1. Ge2N2O [Imm2, #44], -3% uniaxial strain along [010]: GLLB-SC effective mass of electrons 0.35 m_0